{"compound": "MoPd6In", "space_group": "P4/mmm, No. 123", "method": "r²SCAN", "logarithmic volume derivative of the magnetic moment": 1.87, "bulk modulus [GPa]": 183}
{"compound": "Y2Co3Ru", "space_group": "R-3m, No. 166", "method": "r²SCAN", "logarithmic volume derivative of the magnetic moment": 1.09, "bulk modulus [GPa]": 126}
{"compound": "MgMn2AsO4", "space_group": "C2/c, No. 15", "method": "r²SCAN+U", "logarithmic volume derivative of the magnetic moment": 0.14, "bulk modulus [GPa]": 116}
{"compound": "Y3Ir", "space_group": "Cmcm, No. 63", "method": "r²SCAN", "logarithmic volume derivative of the magnetic moment": 0.91, "bulk modulus [GPa]": 51.9}
{"compound": "Ca2MgNi16", "space_group": "R3m, No. 160", "method": "r²SCAN", "logarithmic volume derivative of the magnetic moment": 1.02, "bulk modulus [GPa]": 146}
{"compound": "ErNi9In2", "space_group": "P4/mbm", "method": "r²SCAN", "remark": "4f moments left out", "logarithmic volume derivative of the magnetic moment": 1.89, "bulk modulus [GPa]": 159}
{"compound": "MnSnO4", "space_group": "I-4m2, No. 119", "method": "r²SCAN+U", "logarithmic volume derivative of the magnetic moment": 0.81, "bulk modulus [GPa]": 170}
{"compound": "Ti5In6", "space_group": "Immm, No. 71", "method": "r²SCAN", "logarithmic volume derivative of the magnetic moment": 3.93, "bulk modulus [GPa]": 84.9}